DFT results

Q: What does scalar-relativistic ωB97M-V give for an isolated pair of neutral Ru and Tl atoms (lowest electronic state found, classical scattering by the repulsive part of the potential, by centre-of-mass energy) (remark: not checked against measurements)?
A: The σMT(E = 100 eV) is 5.60 Å², the σMT(E = 300 eV) is 3.63 Å², the σMT(E = 1000 eV) is 2.09 Å² and the σMT(E = 3000 eV) is 1.18 Å².

Q: What does scalar-relativistic Hartree-Fock give for a neutral Al atom interacting with a neutral La atom in vacuum (energies in the center-of-mass system, collision at zero impact parameter, lowest state found) (remark: not checked against measurements)?
A: The minimum interatomic separation R_min in a collision at 1 eV is 2.264 Å, the minimum interatomic separation R_min in a collision at 3 eV is 2.082 Å, the minimum interatomic separation R_min in a collision at 10 eV is 1.748 Å, the minimum interatomic separation R_min in a collision at 30 eV is 1.448 Å, the minimum interatomic separation R_min in a collision at 100 eV is 1.103 Å and the minimum interatomic separation R_min in a collision at 300 eV is 0.801 Å.

Q: What does HISS give for a carbon divacancy (V_C–V_C) in 4H-SiC [P63mc] (hk configuration on C sites, total magnetic moment 0 μ_B for q = +2 and 1 μ_B for q = +1)?
A: The configuration coordinate displacement ΔQ for the +2/+1 transition is 1.56 amu^½ Å and the largest atomic displacement between the +2 and +1 charge states is 0.19 Å.

Q: What does r2SCAN give for the Σ3 asymmetric [1-10] tilt GB with boundary planes (22-1) and (001) in CsCl-type RuAl?
A: The r_max of interstitial sites (site centre to nearest nucleus) is 2.09 Å.